{"formula": "peroxide state of self-trapped holes (charge +2) in amorphous In-Ga oxide with cation ratio In:Ga = 1:2", "case": "on atoms no more than a few Å from an O site at the VB top that originally had 1.85 Å, 1.89 Å and 1.92 Å bonds to Ga", "xc": "r²SCAN", "remark": "a learned potential made the glass; not checked against measurements, and a related check on crystals missed; a single hole may be bound too weakly; one site in one model", "effective two-electron correlation energy (U_eff) [eV]": -0.49}
{"formula": "extra hydrogen atom in an interstitial position near the (001) Si/SiO2 boundary (atomistic model 2)", "case": "0.4 Å into Si, measured from interface 2, 2 Si bonds (q = +1), 1 Si bonds (q = -1)", "xc": "TASK", "remark": "one site in one model; its depth differs with its charge; the same calculation in HSE06 missed its lab check", "U_eff (q = 0) [eV]": -0.15}
{"formula": "O vacancy near the interface in HfO2/SiO2/Si(110)", "case": "in amorphous HfO2, 4.8 Å from the first SiO2/HfO2 interface (interface 2), site coordinated by 3 Hf", "xc": "HSE06", "remark": "one site in one model; not converged with the cell's size; a lower structure may be missing; this method missed its lab check", "U_eff (q = +1) [eV]": 0.32}
{"formula": "interstitial O2 molecule in a-GaZnO with Ga:Zn = 1:5", "case": "site bordering a void, geometry at charge 0: spin-triplet O2, one O without metal bonds, the other with d(O–Zn) = 2.38 Å", "xc": "DD-PBE0", "remark": "a learned potential made the glass; not checked against measurements, and a related check on crystals missed; one site in one model; includes a lasting rearrangement of the glass", "effective two-electron correlation energy (U_eff) [eV]": 0.56}
{"formula": "nitrogen-on-oxygen substitutional defect in amorphous indium-gallium-zinc oxide (In:Ga:Zn molar ratio of 3:1:1)", "case": "In–O bond distances of 2.03, 2.06 and 2.09 Å at this oxygen site before the defect is introduced", "xc": "HISS", "remark": "a learned potential made the glass; not checked against measurements, and a related check on crystals missed; a single hole may be bound too weakly; one site in one model", "effective two-electron correlation energy (U_eff) [eV]": 0.10}
{"formula": "nitrogen-on-oxygen substitutional defect in amorphous indium-gallium-zinc oxide (In:Ga:Zn molar ratio of 1:1:2)", "case": "on a host O site, original nearest neighbours Zn (1.97 Å), Zn (2.07 Å), In (2.13 Å) and In (2.29 Å)", "xc": "HSE06", "remark": "a learned potential made the glass; not checked against measurements, and a related check on crystals missed; a single hole may be bound too weakly; one site in one model", "effective two-electron correlation energy (U_eff) [eV]": 0.10}
{"formula": "silicon substituted for carbon near the interface of SiO2 with the (11-20) face of 4H-SiC", "case": "0.3 Å into the 4H-SiC from interface 2, at a site bonded to 1 O + 3 Si", "xc": "TASK", "remark": "one site in one model; includes a wider rearrangement of the stack; its depth differs with its charge; the same calculation in HSE06 missed its lab check", "U_eff (q = +1) [eV]": 0.46, "U_eff (q = 0) [eV]": 2.91, "U_eff (q = -1) [eV]": -1.39}
{"formula": "an O vacancy near the interface of amorphous Al2O3 on amorphous SiO2", "case": "4.5 Å into the amorphous SiO2 from interface 2, at a site bonded to 2 Si", "xc": "HSE06", "remark": "one site in one model; not converged with the cell's size; this method missed its lab check", "U_eff (q = +1) [eV]": -0.10}
{"formula": "an O vacancy near the interface of amorphous Al2O3 on amorphous InGa3Zn2O8", "case": "2.6 Å into the amorphous InGa3Zn2O8 from interface 1, at a site bonded to 1 Ga + 2 Zn", "xc": "TASK", "remark": "one site in one model; includes a wider rearrangement of the stack; not converged with the cell's size; a lower structure may be missing; the same calculation in HSE06 missed its lab check", "U_eff (q = +1) [eV]": -1.87}
{"formula": "an O vacancy near the interface of amorphous Al2O3 on amorphous In3GaZn2O8", "case": "5.2 Å into the amorphous In3GaZn2O8 from interface 2, at a site bonded to 2 In + 2 Zn", "xc": "TASK", "remark": "one site in one model; a lower structure may be missing; the same calculation in HSE06 missed its lab check", "U_eff (q = +1) [eV]": -1.15}
{"formula": "near-interfacial Ge DB with three back bonds to Si in a stack of SiO2 on strain-relaxed (001) Si0.75Ge0.25", "case": "within Si0.75Ge0.25, 0.6 Å from interface no. 2", "xc": "HSE06", "remark": "one site in one model; this method failed its lab check on Si and SiC", "U_eff (q = 0) [eV]": 0.93}
{"formula": "a-In-Ga-Zn-O (In:Ga:Zn = 3:2:1) containing an O_i defect", "case": "site where it relaxes to a peroxide ion in the 0 charge state, with one O coordinated to In at 2.10 and 2.12 Å and the other to Zn at 2.18 Å and In at 2.21 Å", "xc": "r²SCAN", "remark": "a learned potential made the glass; not checked against measurements, and a related check on crystals missed; a single hole may be bound too weakly; one site in one model; a lower form of another sort isn't counted", "effective two-electron correlation energy (U_eff) [eV]": -0.54}
{"formula": "interstitial H near the interface of Si3N4 on the polar faces of Al0.25Ga0.75N", "case": "1.7 Å into the amorphous Si3N4 from interface 1, the metal face, (0001), of Al0.25Ga0.75N against Si3N4, bonded to 1 N at charge +1, bonded to 1 Ga at charge -1", "xc": "HISS", "remark": "one site in one model; the defect moves or rebonds away from this site; the H stays a proton, with its electrons on the stack's own atoms; the same calculation in HSE06 missed its lab check", "U_eff (q = 0) [eV]": -0.86}
{"formula": "interstitial H near the interface of amorphous HfO2 on amorphous In3GaZn2O8", "case": "3.0 Å into the amorphous In3GaZn2O8 from interface 1, bonded to 1 O at charge +1, bonded to 1 Ga + 1 In at charge -1", "xc": "r²SCAN", "remark": "one site in one model; the same calculation in HSE06 missed its lab check", "U_eff (q = 0) [eV]": -3.50}
{"formula": "silicon dangling bond backed by one germanium, one oxygen and one silicon atom near the interface of HfO2/SiO2 on Si0.5Ge0.5(001) strained to the silicon lattice", "case": "0.4-Å depth in Si0.5Ge0.5 relative to interface 4, where the lower (001) face of Si0.5Ge0.5 meets SiO2", "xc": "HISS", "remark": "one site in one model; the same calculation in HSE06 failed its lab check on Si and SiC", "U_eff (q = 0) [eV]": 0.93}
{"formula": "an O vacancy near the interface of monoclinic HfO2(001) on amorphous SiO2", "case": "2.5 Å into the monoclinic HfO2 from interface 1, at a site bonded to 4 Hf", "xc": "r²SCAN", "remark": "one site in one model; the same calculation in HSE06 missed its lab check", "U_eff (q = +1) [eV]": -0.06, "U_eff (q = 0) [eV]": 1.51, "U_eff (q = -1) [eV]": 0.43}
{"formula": "N-doped amorphous In-Zn-O (one N_O, In:Zn = 1:1)", "case": "O site, defect-free cell: d(O–Zn) = 1.95, 2.08 Å, d(O–In) = 2.07, 2.14 Å", "xc": "DD-PBE0", "remark": "a learned potential made the glass; not checked against measurements, and a related check on crystals missed; a single hole may be bound too weakly; one site in one model", "effective two-electron correlation energy (U_eff) [eV]": 0.04}
{"formula": "interstitial O2 in a-InGaZnO with In:Ga:Zn = 2:1:3", "case": "site bordering a void, geometry at charge 0: spin-triplet O2, one O without metal bonds, the other with d(O–Zn) = 2.19 Å", "xc": "HSE06", "remark": "a learned potential made the glass; not checked against measurements, and a related check on crystals missed; one site in one model", "effective two-electron correlation energy (U_eff) [eV]": 0.44}
{"formula": "N on O's site in amorphous Ga2O3", "case": "at an O site originally bonded to Ga at 1.83 Å, Ga at 1.93 Å, Ga at 1.95 Å", "xc": "DD-PBE0", "remark": "a learned potential made the glass; not checked against measurements, and a related check on crystals missed; a single hole may be bound too weakly; one site in one model", "effective two-electron correlation energy (U_eff) [eV]": -0.36}
{"formula": "interstitial oxygen in amorphous indium zinc oxide (In:Zn = 2:1)", "case": "site whose relaxed q = 0 state is a peroxy group, bonds in Å: first O to Zn 2.08, In 2.18 and In 2.44, second O to In 2.26 and 2.27", "xc": "HSE06 (relaxed in HSE06)", "remark": "a learned potential made the glass; not checked against measurements, and a related check on crystals missed; one site in one model; includes a lasting rearrangement of the glass", "effective two-electron correlation energy (U_eff) [eV]": -0.76}
{"formula": "oxygen vacancy near the a-HfO2/a-InGaZnO4 interface", "case": "d = 2.4 Å from interface 1 into a-InGaZnO4, first shell 1 Ga / 2 In / 1 Zn", "xc": "HSE06", "remark": "one site in one model; includes a wider rearrangement of the stack; not converged with the cell's size; a lower structure may be missing; this method missed its lab check", "U_eff (q = +1) [eV]": -1.20}
{"formula": "N_O defect in amorphous InGaZnO4", "case": "threefold O site in the pristine host, with Ga at 1.89 Å, Zn at 1.95 Å and In at 2.12 Å", "xc": "r²SCAN", "remark": "a learned potential made the glass; not checked against measurements, and a related check on crystals missed; a single hole may be bound too weakly; one site in one model; includes a lasting rearrangement of the glass", "effective two-electron correlation energy (U_eff) [eV]": 0.27}
{"formula": "interstitial oxygen in amorphous gallium zinc oxide (Ga:Zn = 1:1)", "case": "at a site where it rests at charge 0 as a peroxide ion, with O bonded to Zn at 2.02 Å, Ga at 2.04 Å, Zn at 2.25 Å, and O bonded to Zn at 1.99 Å, Zn at 2.02 Å", "xc": "r²SCAN", "remark": "a learned potential made the glass; not checked against measurements, and a related check on crystals missed; a single hole may be bound too weakly; one site in one model", "effective two-electron correlation energy (U_eff) [eV]": -0.28}
{"formula": "interstitial O2 in a-InGaZnO with In:Ga:Zn = 1:4:1", "case": "site: beside a void, species at charge 0: triplet O2, metal bonds: Zn at 2.44 Å for one O, none for the other O", "xc": "HSE06", "remark": "a learned potential made the glass; not checked against measurements, and a related check on crystals missed; one site in one model", "effective two-electron correlation energy (U_eff) [eV]": -0.59}
{"formula": "nitrogen-on-oxygen substitutional defect in amorphous indium-gallium-zinc oxide (In:Ga:Zn molar ratio of 5:1:3)", "case": "threefold O site in the pristine host, with Ga at 1.79 Å, Zn at 1.88 Å and In at 2.10 Å", "xc": "HSE06 (relaxed in HSE06)", "remark": "a learned potential made the glass; not checked against measurements, and a related check on crystals missed; one site in one model", "effective two-electron correlation energy (U_eff) [eV]": 0.12}
{"formula": "interstitial O2 in a-In2O3", "case": "at the edge of a void, where it stays an S = 1 O2 molecule at net charge 0, neither O attached to a metal atom", "xc": "HISS", "remark": "a learned potential made the glass; not checked against measurements, and a related check on crystals missed; one site in one model", "effective two-electron correlation energy (U_eff) [eV]": 0.71}
{"formula": "interstitial O2 in a-InGaZnO with In:Ga:Zn = 1:3:6", "case": "site bordering a void, geometry at charge 0: spin-triplet O2, one O without metal bonds, the other with d(O–Zn) = 2.43 Å", "xc": "DD-PBE0", "remark": "a learned potential made the glass; not checked against measurements, and a related check on crystals missed; one site in one model", "effective two-electron correlation energy (U_eff) [eV]": 0.18}
{"formula": "+2 charged peroxide defect (self-trapped holes) in amorphous indium gallium zinc oxide (In:Ga:Zn = 1:1:4)", "case": "residing within a few Å of oxygen at the upper edge of the valence band, initially 1.93, 1.98, 2.00 and 2.04 Å from its bonded zinc atoms", "xc": "DD-PBE0", "remark": "a learned potential made the glass; not checked against measurements, and a related check on crystals missed; a single hole may be bound too weakly; one site in one model; a lower form of another sort isn't counted", "effective two-electron correlation energy (U_eff) [eV]": -0.81}
{"formula": "H_i at the Si3N4/GaN interface for both polarities of GaN", "case": "0.0 Å into the amorphous Si3N4 from interface 2, the N face, (000-1), of GaN against Si3N4, bonded to 1 N at charge +1, bonded to 1 N at charge -1", "xc": "HISS", "remark": "one site in one model; the defect moves or rebonds away from this site; the H stays a proton, with its electrons on the stack's own atoms; the same calculation in HSE06 missed its lab check", "U_eff (q = 0) [eV]": -2.59}
{"formula": "a Ge dangling bond (backed by three Ge) near the interface of GeO2 on Ge(001)", "case": "1.5 Å into the Ge from interface 2", "xc": "HISS", "remark": "one site in one model; the same calculation in HSE06 failed its lab check on Si and SiC", "U_eff (q = 0) [eV]": 0.70}
{"formula": "V_N near the Si3N4/Si(001) interface", "case": "interface 2, depth 4.3 Å into a-Si3N4, 3 silicon neighbors", "xc": "TASK", "remark": "one site in one model; the same calculation in HSE06 missed its lab check", "U_eff (q = 0) [eV]": 0.97}
{"formula": "vacant Ge site near the interface between a pseudomorphic Si0.5Ge0.5 layer and its Si(001) substrate", "case": "4.9 angstroms inside the Si0.5Ge0.5 from interface 1, at a site with 2 Ge and 2 Si bonds", "xc": "r²SCAN", "remark": "one site in one model; the same calculation in HSE06 missed its lab check", "U_eff (q = -1) [eV]": 0.12}